First-principles data

crystal & case & method & remark & result \\
\hline
B_i at the Σ3 (111)[1$\bar{1}$0] STGB in CsCl-type NiAl & one segregated atom for every 0.57 nm² of boundary & RPBE & not checked against measurements & Δ(2γ_int) per solute atom in the Rice-Wang model, solute at its most stable site on either fracture surface (negative = embrittling) -0.94 eV \\
F at the Σ11 (113)[1-10] symmetric tilt grain boundary in fcc Ir & one solute atom per 0.86 nm² & DFT (r2SCAN) & only its sign was checked against measurements & Rice-Wang strengthening energy per solute atom (positive = strengthening, negative = embrittling), solute left at its as-cleaved site -3.04 eV; change in ideal work of separation per area, solute remaining where cleavage leaves it -0.57 J/m^2 \\
Zn at the Σ5 (310)[001] symmetric tilt grain boundary in fcc Cu & one solute atom per 0.81 nm² & RPBE & only its sign in r2SCAN was checked against measurements & Rice-Wang strengthening energy per solute atom (positive = strengthening, negative = embrittling), solute left at its as-cleaved site -0.04 eV \\
B solute at the Ir(111)∥bcc-Ta(110) CSL interface & interfacial solute density of one atom per 0.77 nm², 6:5 surface cells in coincidence at 19.5°, tantalum layer strained by 0.8% and -1.3% & DFT (r2SCAN) & this method missed its lab check; an idealized interface, with no sites tried inside the Ta; the conductor would break within itself first & Rice-Wang embrittlement energy per solute atom, signed negative for embrittlers and positive for cohesion enhancers, solute ending up on the Ta fracture surface -0.51 eV; change in the Griffith work of interfacial separation due to the solute (solute on the Ta fracture surface) -0.11 J/m^2 \\
P occupying Mo sites at the coincidence-lattice interface of tetragonal MoSi$_{2}$(110) against Ta-terminated TaN(0001) (WC structure) & areal solute density 1/0.71 nm⁻², commensurate 4:9 surface cells, θ = 0.1°, ε(TaN) = 2.8%, 2.5% & DFT (r2SCAN) & this method missed its lab check; an idealized interface, with no sites tried inside the TaN; the host has moments that may be an artifact; the conductor would break within itself first & free-surface minus interface segregation energy per solute atom (Rice-Wang, negative = embrittling), with the solute on the MoSi$_{2}$ fracture surface -0.49 eV; segregation-induced change in W$_{sep}$ per unit area (solute staying on the MoSi$_{2}$ fracture surface) -0.11 J/m^2 \\
Si segregated to the coincidence interface between Mo(110) and N-terminated wurtzite AlN(000$\bar{1}$) & areal solute density 1/0.84 nm⁻², commensurate 6:5 surface cells, θ = 19.5°, ε(AlN) = 1.4%, -0.6% & DFT (PBEsol) & the same calculation in r2SCAN missed its lab check; an idealized interface, with no sites tried inside the AlN; includes a transfer of charge that parted faces wouldn't have & free-surface minus interface segregation energy per solute atom (Rice-Wang, negative = embrittling), with the solute on the AlN fracture surface -3.57 eV \\
W at the coincidence interface of Mo(110) with Ru(0001) & one solute atom per 1.05 nm², matched at 15:16 surface cells, rotated by 24.7°, Ru strained by 3% and 0.9% & DFT (PBEsol) & the same calculation in r2SCAN missed its lab check; an idealized interface, with no sites tried inside the Ru & Rice-Wang embrittlement energy per solute atom, signed negative for embrittlers and positive for cohesion enhancers, solute ending up on the Mo fracture surface 0.00 eV \\
Ru-site S at the commensurate RuAl(110)/3C-SiC(111) heterointerface, Si-terminated on the SiC side & areal solute density 1/1.64 nm⁻², commensurate 13:20 surface cells, θ = 16.1°, ε(SiC) = 0.8%, -1.3% & DFT (r2SCAN) & this method missed its lab check; an idealized interface, with no sites tried inside the SiC; the host has moments that may be an artifact & free-surface minus interface segregation energy per solute atom (Rice-Wang, negative = embrittling), with the solute on the RuAl fracture surface -1.41 eV; segregation-induced change in W$_{sep}$ per unit area (solute staying on the RuAl fracture surface) -0.14 J/m^2 \\
Cl substituting for Al at the metastable form of the coincidence interface of Al-terminated θ-CuAl2(001) with Ta-terminated WC-type TaN(0001) & areal solute density 1/1.08 nm⁻², commensurate 3:15 surface cells, θ = 15°, ε(TaN) = 0.1%, -3.7% & DFT (r2SCAN) & this method missed its lab check; an idealized interface, with no sites tried inside the TaN; the clean interface may be only metastable; the fracture surfaces are metastable; the host has moments that may be an artifact; the conductor would break within itself first & free-surface minus interface segregation energy per solute atom (Rice-Wang, negative = embrittling), with the solute on the TaN fracture surface -4.35 eV; segregation-induced change in W$_{sep}$ per unit area (solute staying on the TaN fracture surface) -0.65 J/m^2 \\
S at the coincidence interface of Cu(111) with N-terminated wurtzite AlN(000-1) & one solute atom per 0.72 nm², matched at 13:9 surface cells, rotated by 13.9°, AlN strained by -2.2% and -2.2% & RPBE & the same calculation in r2SCAN missed its lab check; an idealized interface, with no sites tried inside the AlN; the fracture surfaces are metastable; the conductor would break within itself first & Rice-Wang embrittlement energy per solute atom, signed negative for embrittlers and positive for cohesion enhancers, solute ending up on the Cu fracture surface -1.26 eV \\
mercury solute at the Σ7 CSL symmetric tilt boundary (321)[$\bar{1}$11] in fcc aluminum & one segregated atom for every 1.19 nm² of boundary & RPBE & only its sign in r2SCAN was checked against measurements & Δ(2γ_int) per solute atom in the Rice-Wang model, solute at its most stable site on either fracture surface (negative = embrittling) -0.76 eV \\
S substituting for Si at the coincidence interface of C54 TiSi2(001) with bcc Ta(110) & one impurity atom per 1.18 nm², supercell of 6:15 surface unit cells, 10.7° in-plane rotation, 1.6% and 0.2% strain applied to tantalum, indexed with a < b < c & RPBE & the same calculation in r2SCAN missed its lab check; an idealized interface, with no sites tried inside the Ta; the conductor would break within itself first & free-surface minus interface segregation energy per solute atom (Rice-Wang, negative = embrittling), with the solute on the TiSi$_{2}$ fracture surface -0.95 eV \\